Formula, Space group, Theory, Unit cell dimension a [Å], Lattice constant c [Å]
Mg14 Ni1 Zr1, P6̄m2, r2SCAN, 6.273, 9.959
In2 N2 Sr1, P6₃/mmc, r2SCAN, 3.510, 16.48